{"formula": "CaCd2ZnSe4", "sg": "R3m, no. 160", "case": "at 1 GPa", "xc": "GW (G0W0@r²SCAN)", "calculated smallest direct gap [eV]": 1.978}